With PBE, we obtain for an O4RuV(010) slab [Cmmm] (13.3 Å film) a γ_surf of 0.52 J/m^2.